Simulation summary

Calculations on CH3OH* → CH2OH* + H* on Ru(0001) precovered with 1.3 dmbd nm⁻² (1.59 nm² cell, dmbd: 2,3-dimethylbutadiene) with harmonic transition-state theory on optB88-vdW//rev-vdW-DF2 (remark: the same calculation in rev-vdW-DF2 missed its lab check on clean surfaces' barriers; any barrier to entering the layer is left out) yield a log10 of the unblocked reaction probability per gas-surface encounter at 300 °C (no blocking by the layer) of -4.2. Calculations on CH3CH2I* → C2H5* + I* on Rh(111) with 1.3 hfac ligands per nm² preadsorbed (1.57 nm² cell, hfac: hexafluoroacetylacetonate) with harmonic transition-state theory on rev-vdW-DF2 (remark: this method missed its lab check on clean surfaces' barriers; any barrier to entering the layer is left out; further bonds break past the saddle) yield a log10 of the unblocked reaction probability per gas-surface encounter at 300 °C (no blocking by the layer) of 0.0. Calculations on the reaction Ir(MeCp)(cod)* → Ir(cod)* + (MeCp)* on Ir(111) precovered with 5.0 O per nm² (1.61 nm² cell, cod: 1,5-cyclooctadiene) with harmonic transition-state theory on rev-vdW-DF2 (remark: this method missed its lab check on clean surfaces' barriers; the barrier may be too high, as the path starts above the reactants' lowest state; any barrier to entering the layer is left out; the saddle is mainly another motion than the bond's breaking; may be too fast, as any rise to the separated fragments isn't counted) yield a log10 of the unblocked reaction probability per gas-surface encounter at 300 °C (no blocking by the layer) of -1.2. With harmonic transition-state theory on RPBE//rev-vdW-DF2, we obtain for transfer of an H atom from adsorbed Mo((CH3)3CN)2(N(CH3)2)2 to the Mo(110) surface, giving Mo((CH3)3CN)2(CH3NCH2)(N(CH3)2)* + H*, with 14.3 Si atoms per nm² already adsorbed (A = 1.75 nm²) a log10 of the reactive sticking probability at 300 °C of -32.4.